Compound  Case  Method  Remark  Shortest bond from adsorbate Si to surface Si [Å]  Longest Si-H bond length within the adsorbate [Å]  Si-Cl bond length within the adsorbate [Å]
SiH2Cl adsorbed on Si-terminated tetragonal WSi2(112) precovered with 16.9 F per nm²  1.24 nm² cell  rev-vdW-DF2  the surface itself rearranges; the layer rearranges into a lower form than its reference; the layer has a lower arrangement that the search missed; may include a further rebuilding of the surface  2.38  1.49  2.06